Calculated properties

Crystal, Case, Method, Remark, Effective number of nearest neighbors around In, Largest deviation of In from its ideal lattice site [Å], Largest deviation of O from its ideal lattice site [Å], Mean bond distance around H [Å], Minimum bond length around H [Å], Effective number of nearest neighbors around H
rutile TiO₂ with 1 Ti replaced by In and 1 interstitial hydrogen in a supercell of 16 formula units, "lowest arrangement found, stress-free, space group P1", r2SCAN+rVV10, not checked against measurements; the rutile cell can't hold a distortion that may lower it, 6, 0.01, 0.20, 0.979, 0.979, 1